DFT results

| formula | space group | functional | electronic density of states near the Fermi level (within about 0.4 eV) [states/eV per atom] |
|---|---|---|---|
| Si2GeSn | R-3m | HSE | 0.020 |